Relaxed structures from a DFT study of a Si dangling bond (backed by two Si and one O) near the interface of HfSiO4 on Si(001)

They can include metastable forms and reference structures, such as a clean host or a free molecule. Learned potentials proposed many of the starting structures, and made any amorphous part.

A reaction's end (H4Hf19O88Si123), relaxed in r2SCAN:
234
Lattice="10.8885 0 0 0 10.8885 0 -1.2979 0.0441 32.6726" pbc="T T T"
O 9.267 1.425 0.133
O 3.606 6.792 0.072
Si 2.404 2.734 0.404
Si 0.293 5.173 0.448
Si 4.81 5.714 0.47
Si 8.136 2.501 0.634
Si 7.446 8.638 0.629
Si 5.694 10.282 0.612
Si 10.396 0.376 0.716
Si 2.571 7.899 0.73
Si 9.357 4.177 1.735
Si 6.534 1.272 1.838
Si 3.769 4.046 1.831
Si 6.449 6.853 1.789
Si 3.845 9.516 1.88
Si 9.215 9.578 1.876
Si 1.134 1.494 1.972
Si 1.118 6.701 2.056
Si 5.175 2.705 3.149
Si 7.905 5.486 3.082
Si 2.458 0.02 3.207
Si 10.572 8.162 3.211
Si 7.899 0.014 3.311
Si 10.618 2.827 3.269
Si 5.145 8.134 3.293
Si 2.537 5.393 3.355
Si 6.569 4.087 4.488
Si 3.818 1.375 4.57
Si 9.263 1.431 4.607
Si 9.207 6.811 4.562
Si 1.095 9.527 4.55
Si 6.517 9.525 4.629
Si 1.095 4.098 4.671
Si 3.825 6.806 4.687
Si 10.635 0.026 5.918
Si 7.888 2.765 5.944
Si 5.23 5.425 5.94
Si 5.156 0.02 5.959
Si 2.455 2.705 5.973
Si 10.593 5.48 5.953
Si 2.435 8.193 5.971
Si 7.88 8.159 5.968
Si 1.093 1.352 7.337
Si 6.53 1.391 7.296
Si 3.834 4.087 7.295
Si 9.25 4.109 7.327
Si 1.066 6.834 7.312
Si 6.542 6.793 7.347
Si 9.266 9.549 7.279
Si 3.798 9.552 7.337
Si 7.894 0.013 8.635
Si 2.454 5.461 8.632
Si -0.275 2.734 8.679
Si 5.182 2.743 8.667
Si 7.904 5.451 8.718
Si -0.279 8.198 8.664
Si 5.162 8.172 8.687
Si 2.446 10.899 8.717
Si 3.837 1.394 10.033
Si 9.225 1.366 10.022
Si 1.115 4.109 10.015
Si 3.78 6.809 10.038
Si 9.265 6.846 10.044
Si 6.552 9.544 10.028
Si 6.52 4.087 10.064
Si 1.074 9.522 10.057
Si 5.196 0.03 11.383
Si 7.859 2.694 11.417
Si 2.502 2.775 11.38
Si -0.242 5.483 11.368
Si 5.149 5.465 11.404
Si 2.43 8.16 11.428
Si 7.897 8.186 11.418
Si -0.309 10.889 11.375
Si 1.111 1.375 12.627
Si 9.255 4.111 12.66
Si 3.839 9.552 12.716
Si 6.498 1.349 12.847
Si 3.837 4.117 12.825
Si 1.077 6.801 12.824
Si 6.502 6.827 12.761
Si 9.239 9.554 12.8
Si -0.222 2.751 13.926
Si 2.448 0.036 14.002
Si 7.86 5.397 14.039
Si 5.176 8.243 14.14
Si 5.159 2.74 14.239
Si 2.476 5.471 14.203
Si -0.314 8.171 14.167
Si 7.858 10.86 14.213
Si 9.328 1.446 15.296
Si 1.059 4.034 15.417
Si 9.091 6.82 15.432
Si 1.159 9.565 15.407
Si 3.67 1.376 15.506
Si 3.864 6.868 15.548
Si 6.608 4.072 15.574
Si 6.525 9.494 15.688
Si -0.118 0.198 16.615
Si -0.497 5.298 16.581
Si 5.629 5.871 16.716
Si 8.363 2.966 16.79
Si 2.743 8.52 16.822
Si 4.899 10.789 16.828
Si 2.019 2.447 16.888
Si 7.323 7.542 16.886
O 9.366 4.199 17.255
O 0.906 1.277 17.397
O 3.851 9.637 17.541
H 9.992 10.337 17.631
O 0.32 6.179 17.676
O 5.349 0.824 18.114
O 8.199 2.044 18.1
H 5.256 5.521 18.108
O 2.082 8.197 18.291
O 2.381 2.994 18.371
O 7.623 7.538 18.505
Hf 0.57 7.167 19.308
O 3.138 0.645 19.624
Si 4.771 1.001 19.608
O -0.331 0.454 19.844
O 9.901 8.563 19.778
Hf 3.184 9.414 19.869
Hf 8.823 1.728 19.952
Hf 1.502 2.099 19.96
O 9.797 5.887 20.01
O -0.133 3.261 20.146
O 4.134 7.734 20.14
O 5.079 2.445 20.24
O 7.498 0.39 20.302
O 4.315 5.045 20.26
O 1.921 6.245 20.33
O 1.26 9.225 20.333
Hf 8.23 7.291 20.364
O 8.306 3.639 20.455
Si -0.241 9.845 20.508
O 5.189 10.535 20.468
Si 9.699 4.39 20.722
Si 3.487 6.359 20.752
Si 4.223 3.615 21.012
O 2.683 3.163 21.09
O 7.59 8.991 21.275
Si 6.608 10.363 21.436
O 7.031 6.228 21.663
O 1.364 0.958 21.889
O 9.319 1.661 22.116
O 3.151 9.768 22.051
O -0.632 9.903 22.075
O 9.942 4.731 22.298
O 3.579 6.541 22.338
O 9.279 7.363 22.357
O 4.884 3.879 22.506
O 5.723 9.243 22.6
Si 2.648 0.303 22.707
O 6.897 0.568 22.652
O 3.815 1.357 22.931
Si 7.999 1.667 23.127
Si 9.641 6.033 23.226
Hf 7.328 8.004 23.195
Hf -0.205 0.408 23.305
Hf 6.535 5.041 23.331
Hf 4.108 8.189 23.29
O 7.323 3.112 23.372
O 5.715 6.968 23.893
O 2.053 8 24.018
O 8.232 5.897 24.061
O 1.832 10.905 24.098
Hf 4.559 2.688 24.205
O 0.024 6.179 24.19
O 8.882 0.987 24.358
O 7.821 9.134 24.674
Si 1.325 6.816 24.88
O 5.683 1.315 25.009
O -0.244 10.03 24.974
O 3.975 9.195 25.133
O 5.609 4.387 25.176
O 2.424 5.667 25.217
O 2.998 3.116 25.341
Hf 1.695 9.441 25.686
Hf 8.839 10.317 25.81
Si 2.521 4.396 26.218
O 0.946 7.686 26.196
Si 5.908 1.106 26.573
Si 4.559 9.253 26.635
O 7.441 0.692 26.928
O -1.042 1.135 26.953
O 1.068 4.274 26.955
O 5.06 10.718 27.045
O 5.654 8.157 27.087
Hf 5.69 4.426 27.227
O 5.601 2.496 27.299
O 1.222 10.573 27.286
O 3.589 4.638 27.442
O 8.948 9.168 27.425
O 3.179 9.074 27.479
O 7.607 4.731 27.747
Si 0.207 0.739 27.842
O 1.122 1.995 28.396
Hf 8.406 1.108 28.691
O 5.144 6.187 28.702
Si 5.764 7.685 28.668
Hf 0.59 4.08 28.797
O 9.55 3.196 28.872
Si 8.453 8.902 28.934
O 3.568 0.863 28.992
Si 8.633 4.592 28.99
O -0.934 5.598 29.061
O 7.343 7.711 29.056
O -0.591 0.308 29.217
Hf 3.243 9.766 29.432
Si 2.334 1.695 29.537
O 5.255 3.823 29.537
O 7.835 10.285 29.489
O 4.855 8.649 29.597
Hf 3.671 5.048 29.734
O 1.603 5.696 29.66
O 7.154 2.08 29.769
O -1.102 8.507 29.841
O 2.426 3.298 29.851
O 1.605 8.739 29.877
O 7.723 4.544 30.339
Si 6.54 3.401 30.438
Hf 0.154 6.983 30.413
O 1.683 0.545 30.523
Hf 0.17 10.063 30.759
O 3.98 5.359 31.609
H 3.126 0.295 31.68
O -0.969 6.104 31.734
O 3.846 10.523 31.657
H 6.529 8.333 31.905
O 6.111 3.168 31.967
O 0.442 8.411 32.046
O -1.037 10.777 32.051
O -0.067 3.962 32.666

A reaction's end (H4Hf19O88Si123), relaxed in r2SCAN:
234
Lattice="10.8885 0 0 0 10.8885 0 -1.2979 0.0441 32.6726" pbc="T T T"
O 1.086 3.968 0.006
O 3.484 6.781 0.004
O 9.181 1.408 0.139
Si 2.298 2.803 0.279
Si 4.731 5.734 0.426
Si 0.183 5.237 0.47
Si 5.62 10.227 0.46
Si 8.047 2.498 0.63
Si 7.39 8.605 0.634
Si 10.264 0.307 0.684
Si 2.534 7.92 0.765
Si 9.275 4.176 1.72
Si 6.438 1.227 1.767
Si 1.109 1.425 1.825
Si 3.702 4.035 1.767
Si 6.376 6.835 1.783
Si 3.845 9.506 1.871
Si 9.137 9.53 1.894
Si 1.068 6.713 2.072
Si 5.109 2.687 3.091
Si 7.827 5.465 3.077
Si 10.576 2.765 3.172
Si 10.525 8.155 3.229
Si 2.412 10.884 3.156
Si 7.815 0.009 3.277
Si 2.49 5.369 3.326
Si 5.104 8.12 3.295
Si 3.758 1.365 4.528
Si 6.499 4.058 4.464
Si 9.144 6.79 4.548
Si 1.054 9.526 4.537
Si 9.211 1.412 4.558
Si 1.043 4.046 4.609
Si 6.471 9.51 4.621
Si 3.775 6.783 4.668
Si 5.099 0.01 5.929
Si 10.584 0.021 5.893
Si 2.406 2.687 5.945
Si 7.843 2.748 5.909
Si 5.179 5.406 5.924
Si 10.544 5.441 5.908
Si 7.836 8.146 5.96
Si 2.39 8.178 5.95
Si 1.045 1.34 7.315
Si 6.486 1.374 7.268
Si 3.784 4.069 7.275
Si 9.203 4.09 7.301
Si 1.018 6.805 7.276
Si 6.495 6.777 7.331
Si 3.753 9.538 7.317
Si 9.227 9.536 7.262
Si 5.143 2.728 8.644
Si 2.41 5.448 8.613
Si -0.317 8.177 8.639
Si 7.852 10.888 8.616
Si -0.318 2.723 8.66
Si 7.864 5.437 8.697
Si 5.121 8.162 8.67
Si 2.402 10.886 8.696
Si 3.798 1.381 10.013
Si 9.186 1.353 10.005
Si 1.075 4.096 10
Si 6.482 4.073 10.046
Si 3.74 6.797 10.021
Si 9.227 6.832 10.026
Si 1.036 9.504 10.036
Si 6.514 9.532 10.013
Si 5.16 0.021 11.368
Si 7.824 2.685 11.402
Si 2.468 2.766 11.365
Si -0.278 5.473 11.355
Si 5.116 5.456 11.388
Si 2.396 8.15 11.414
Si 7.863 8.175 11.403
Si -0.343 10.877 11.357
Si 1.079 1.364 12.615
Si 9.223 4.101 12.649
Si 3.807 9.542 12.706
Si 6.464 1.341 12.833
Si 3.806 4.108 12.812
Si 1.046 6.79 12.812
Si 6.471 6.816 12.751
Si 9.208 9.544 12.787
Si -0.251 2.744 13.918
Si 2.42 0.03 13.994
Si 7.834 5.39 14.034
Si 5.149 8.235 14.131
Si 5.133 2.736 14.229
Si 2.45 5.466 14.194
Si -0.341 8.163 14.155
Si 7.828 10.853 14.201
Si 9.297 1.438 15.289
Si 1.036 4.028 15.41
Si 9.069 6.814 15.427
Si 1.132 9.555 15.397
Si 3.648 1.371 15.498
Si 3.84 6.864 15.545
Si 6.585 4.065 15.571
Si 6.502 9.486 15.681
Si -0.147 0.187 16.603
Si -0.513 5.297 16.581
Si 5.609 5.868 16.713
Si 8.345 2.961 16.792
Si 2.722 8.523 16.819
Si 4.882 10.789 16.823
Si 1.995 2.438 16.88
Si 7.307 7.538 16.889
O 9.347 4.198 17.248
O 0.884 1.267 17.368
O 3.832 9.641 17.533
H 9.968 10.336 17.63
O 0.306 6.174 17.679
O 5.345 0.818 18.111
O 8.2 2.045 18.109
H 5.232 5.513 18.103
O 2.061 8.209 18.288
O 2.36 2.977 18.365
O 7.623 7.54 18.506
Hf 0.575 7.163 19.313
O 3.148 0.649 19.632
Si 4.782 1.005 19.611
O 9.913 8.57 19.784
O -0.308 0.459 19.852
Hf 3.189 9.42 19.881
Hf 8.842 1.734 19.958
Hf 1.515 2.104 19.983
O 9.802 5.892 20.02
O 4.149 7.739 20.094
O 5.09 2.452 20.239
O -0.119 3.27 20.158
O 7.516 0.4 20.314
O 4.334 5.053 20.267
O 1.941 6.253 20.329
Hf 8.236 7.304 20.368
O 1.273 9.221 20.356
O 8.319 3.642 20.467
Si -0.227 9.848 20.52
O 5.206 10.547 20.48
Si 9.709 4.396 20.735
Si 3.512 6.376 20.743
Si 4.243 3.623 21.021
O 2.702 3.172 21.098
O 7.602 9.001 21.285
Si 6.625 10.378 21.451
O 7.043 6.242 21.669
O 1.393 0.96 21.904
O 9.345 1.669 22.123
O 3.178 9.772 22.06
O -0.618 9.913 22.086
O 9.958 4.743 22.31
O 3.619 6.586 22.324
O 9.293 7.375 22.358
O 4.903 3.886 22.515
O 5.746 9.263 22.625
Si 2.677 0.305 22.725
O 6.924 0.582 22.667
O 3.844 1.363 22.948
Si 8.027 1.686 23.132
Si 9.659 6.049 23.232
Hf 7.353 8.021 23.211
Hf -0.171 0.409 23.321
Hf 6.553 5.057 23.334
Hf 4.135 8.208 23.327
O 7.342 3.126 23.376
O 5.741 6.983 23.911
O 2.09 8.008 24.039
O 8.249 5.914 24.068
O 1.861 10.904 24.113
Hf 4.596 2.69 24.221
O 0.039 6.208 24.197
O 8.909 1.02 24.373
O 7.869 9.144 24.693
Si 1.343 6.835 24.894
O 5.717 1.317 25.036
O -0.222 10.047 24.983
O 5.643 4.402 25.178
O 2.43 5.67 25.218
O 3.995 9.229 25.173
O 3.038 3.13 25.359
Hf 1.769 9.446 25.734
Hf 8.876 10.358 25.804
Si 2.551 4.411 26.229
O 0.971 7.699 26.215
Si 5.931 1.124 26.604
Si 4.562 9.281 26.695
O 7.471 0.72 26.968
O -0.999 1.202 26.986
O 1.108 4.286 26.99
O 5.706 8.191 27.061
O 5.092 10.745 27.098
Hf 5.739 4.452 27.225
O 1.265 10.656 27.233
O 5.623 2.524 27.308
O 3.629 4.678 27.44
O 3.199 9.101 27.535
O 8.986 9.295 27.477
O 7.661 4.729 27.768
Si 0.268 0.79 27.851
O 1.179 2.026 28.45
Si 5.855 7.691 28.624
Hf 8.479 1.14 28.684
O 5.24 6.19 28.66
Hf 0.637 4.098 28.835
O 9.584 3.191 28.91
Si 8.667 4.59 29.027
O 7.436 7.733 29.021
Si 8.534 8.932 28.97
O 3.612 0.893 29.092
O -0.898 5.593 29.132
O -0.521 0.305 29.223
O 5.284 3.847 29.524
Si 2.381 1.737 29.619
O 4.979 8.634 29.578
O 7.954 10.306 29.64
Hf 3.714 5.095 29.701
O 1.631 5.736 29.678
Hf 3.413 9.826 29.664
O 7.188 2.077 29.761
O -1.011 8.514 29.837
O 2.49 3.353 29.866
O 1.646 8.824 29.934
Si 6.551 3.395 30.427
O 7.744 4.532 30.367
Hf 0.179 6.994 30.483
O 1.665 0.658 30.623
Hf 0.331 10.096 30.752
H 8.662 10.52 31.174
O 3.975 5.424 31.584
O 3.868 10.24 31.567
O -1.025 6.202 31.775
O 9.428 10.642 31.811
O 6.07 3.155 31.938
H 6.532 8.264 31.934
O 0.395 8.538 32.124

A reaction's end (H4Hf19O88Si123), relaxed in HSE06:
234
Lattice="10.8885 0 0 0 10.8885 0 -1.2979 0.0441 32.6726" pbc="T T T"
O 1.227 3.912 0.032
O 3.617 6.798 0.107
O 9.272 1.42 0.164
Si 2.406 2.731 0.424
Si 0.296 5.17 0.472
Si 4.811 5.712 0.49
Si 8.143 2.498 0.649
Si 5.686 10.288 0.645
Si 10.4 0.372 0.744
Si 2.573 7.899 0.746
Si 7.437 8.648 0.665
Si 9.359 4.176 1.753
Si 6.448 6.852 1.81
Si 6.537 1.277 1.86
Si 3.766 4.047 1.851
Si 3.841 9.513 1.907
Si 9.211 9.583 1.904
Si 1.136 1.496 1.994
Si 1.117 6.704 2.074
Si 7.907 5.487 3.097
Si 2.457 0.02 3.228
Si 5.175 2.709 3.165
Si 10.571 8.163 3.228
Si 7.897 0.019 3.332
Si 10.618 2.829 3.285
Si 5.143 8.132 3.31
Si 2.536 5.396 3.371
Si 6.57 4.089 4.501
Si 3.819 1.377 4.583
Si 9.264 1.434 4.623
Si 9.207 6.812 4.575
Si 1.094 9.527 4.565
Si 6.515 9.526 4.642
Si 1.095 4.101 4.684
Si 3.824 6.806 4.703
Si 10.636 0.027 5.927
Si 5.232 5.425 5.949
Si 5.155 0.021 5.968
Si 2.456 2.707 5.981
Si 7.889 2.768 5.955
Si 10.592 5.482 5.963
Si 2.434 8.194 5.982
Si 7.88 8.16 5.976
Si 1.093 1.353 7.341
Si 6.53 1.392 7.302
Si 3.835 4.088 7.299
Si 9.25 4.112 7.334
Si 1.065 6.835 7.318
Si 3.798 9.554 7.343
Si 9.267 9.55 7.283
Si 6.542 6.794 7.353
Si 7.895 0.013 8.635
Si 2.454 5.463 8.632
Si 2.445 0.012 8.719
Si -0.275 2.735 8.68
Si 5.182 2.744 8.668
Si 7.904 5.452 8.721
Si -0.28 8.2 8.666
Si 5.162 8.174 8.688
Si 3.836 1.396 10.03
Si 9.225 1.367 10.02
Si 1.116 4.109 10.011
Si 3.78 6.811 10.036
Si 9.265 6.848 10.041
Si 6.553 9.545 10.024
Si 6.52 4.087 10.063
Si 1.073 9.523 10.056
Si 5.197 0.032 11.373
Si 7.858 2.694 11.411
Si 2.503 2.777 11.375
Si -0.241 5.482 11.358
Si 5.149 5.467 11.397
Si 2.43 8.161 11.422
Si 7.896 8.187 11.411
Si -0.31 10.89 11.369
Si 1.111 1.376 12.618
Si 9.256 4.113 12.647
Si 3.842 9.554 12.704
Si 6.496 1.349 12.836
Si 3.838 4.118 12.816
Si 1.078 6.798 12.812
Si 6.502 6.828 12.751
Si 9.238 9.555 12.791
Si -0.224 2.753 13.912
Si 2.453 0.039 13.986
Si 7.861 5.398 14.023
Si -0.314 8.168 14.147
Si 5.178 8.244 14.125
Si 5.161 2.742 14.225
Si 2.478 5.472 14.189
Si 7.852 10.857 14.2
Si 9.321 1.445 15.276
Si 1.06 4.035 15.399
Si 9.091 6.82 15.412
Si 1.161 9.56 15.377
Si 3.673 1.378 15.49
Si 3.869 6.871 15.528
Si 6.614 4.072 15.554
Si 6.523 9.489 15.675
Si -0.119 0.19 16.576
Si -0.498 5.298 16.558
Si 5.635 5.873 16.689
Si 8.364 2.965 16.774
Si 2.745 8.524 16.801
Si 4.897 10.788 16.815
Si 2.013 2.44 16.863
Si 7.329 7.54 16.872
O 9.368 4.198 17.22
O 0.909 1.264 17.341
O 3.845 9.642 17.521
H 10.001 10.332 17.601
O 0.307 6.178 17.66
O 5.346 0.816 18.106
O 8.207 2.057 18.092
H 5.253 5.515 18.077
O 2.084 8.199 18.266
O 2.36 2.976 18.351
O 7.637 7.533 18.487
Hf 0.58 7.165 19.286
O 3.148 0.65 19.622
Si 4.779 1.002 19.601
O -0.334 0.452 19.83
O 9.913 8.558 19.768
Hf 8.824 1.731 19.944
Hf 3.19 9.418 19.854
Hf 1.516 2.108 19.965
O 9.808 5.887 20.007
O -0.126 3.259 20.149
O 4.137 7.737 20.106
O 5.083 2.449 20.226
O 7.496 0.398 20.301
O 4.33 5.053 20.256
O 1.937 6.249 20.304
O 1.268 9.229 20.308
Hf 8.239 7.292 20.351
O 8.321 3.642 20.451
Si -0.232 9.845 20.492
O 5.194 10.539 20.464
Si 9.71 4.392 20.719
Si 3.498 6.369 20.731
Si 4.238 3.622 21.004
O 2.7 3.174 21.08
O 7.59 8.99 21.262
Si 6.614 10.364 21.43
O 7.049 6.234 21.662
O 1.369 0.961 21.882
O 3.155 9.772 22.044
O 9.318 1.654 22.112
O -0.616 9.903 22.057
O 9.952 4.736 22.292
O 3.586 6.571 22.312
O 9.283 7.364 22.347
O 4.895 3.879 22.499
O 5.73 9.242 22.593
Si 2.648 0.303 22.7
O 6.906 0.56 22.651
O 3.804 1.361 22.94
Si 8.003 1.662 23.124
Si 9.648 6.038 23.215
Hf 7.336 8.003 23.182
Hf -0.206 0.404 23.294
Hf 6.549 5.04 23.326
Hf 4.117 8.195 23.294
O 7.327 3.104 23.368
O 5.724 6.965 23.877
O 2.067 7.993 24.029
O 8.242 5.898 24.052
O 1.824 10.899 24.083
Hf 4.556 2.695 24.204
O 0.032 6.185 24.175
O 8.888 0.982 24.352
O 7.841 9.12 24.669
Si 1.323 6.817 24.882
O 5.67 1.322 25.015
O -0.247 10.039 24.966
O 3.968 9.198 25.144
O 5.617 4.385 25.172
O 2.412 5.668 25.234
O 3.001 3.127 25.341
Hf 1.684 9.445 25.679
Hf 8.836 10.311 25.809
Si 2.52 4.395 26.227
O 0.932 7.693 26.186
Si 5.904 1.107 26.573
Si 4.543 9.263 26.648
O 7.434 0.683 26.924
O -1.055 1.13 26.968
O 1.076 4.259 26.968
O 5.052 10.726 27.048
O 5.627 8.16 27.1
Hf 5.691 4.426 27.227
O 5.613 2.498 27.3
O 1.207 10.584 27.27
O 3.594 4.633 27.446
O 8.941 9.172 27.434
O 3.165 9.093 27.488
O 7.605 4.731 27.753
Si 0.197 0.734 27.851
O 1.108 1.986 28.415
Hf 8.399 1.102 28.692
O 5.133 6.184 28.71
Si 5.745 7.684 28.676
Hf 0.584 4.073 28.805
O 9.544 3.192 28.872
Si 8.443 8.902 28.939
O 3.55 0.854 29.014
Si 8.628 4.584 28.994
O -0.938 5.586 29.074
O 7.322 7.722 29.057
O -0.599 0.299 29.223
Hf 3.225 9.762 29.449
O 7.833 10.284 29.495
Si 2.317 1.685 29.555
O 5.257 3.824 29.554
O 4.831 8.638 29.606
O 1.594 5.685 29.674
O 7.156 2.08 29.772
Hf 3.668 5.035 29.754
O 2.415 3.288 29.859
O -1.119 8.497 29.854
O 1.583 8.74 29.879
O 7.723 4.538 30.342
Si 6.544 3.395 30.447
Hf 0.141 6.974 30.424
O 1.672 0.531 30.536
Hf 0.151 10.055 30.773
O 3.966 5.356 31.626
H 3.117 0.296 31.715
O 3.833 10.526 31.693
O -0.961 6.094 31.756
H 6.517 8.351 31.939
O 6.128 3.161 31.977
O 0.452 8.402 32.054
O -1.036 10.764 32.083
